initially bare Ni(100), after adsorbing 1.0 S per nm², 0.96 nm² cell; r²SCAN+rVV10 (remark: from a provisional projection); mean ICOHP for S-Ni pairs where the added S binds to 4 Ni -2.40 eV; average S–Ni ICOBI of added S atoms coordinated to 4 Ni 0.37